Calculated properties

HfO8Ti2V in Pm was studied in PBE+U, where its largest spin moment on one atom equals 1.002 μB.
IrMgO6Sr3 in R-3c was studied in HSE, where its largest spin moment on one atom equals 0.507 μB.
Within r²SCAN, a neutral vacant H site (Va_H) (site 2 of 2) in wurtzite FH4N (36-atom cell) (remark: doubtful) is found to have a largest spin moment on one atom of 0.676 μB.
Sr2MnO4 in I4/mmm was studied in LDA+U, where its largest spin moment on one atom equals 2.919 μB. When Sr2MnO4 (I4/mmm) is measured, the ordered moment is 2.42 μB (K2NiF4 type, for Mn, along c, neutron diffraction).
CoMnNi2 in Pmmm was studied in GGA-PBE, where its largest spin moment on one atom equals 3.190 μB.
Cs2MnTe2 in C2/c was studied in GGA-PBE, where its largest spin moment on one atom equals 4.109 μB.
KLiMnO2 in C2/m was studied in DFT-LDA, where its largest spin moment on one atom equals 3.656 μB.
Within r²SCAN, CdNi4O8Zn in I-4 is found to have a largest spin moment on one atom of 0.857 μB.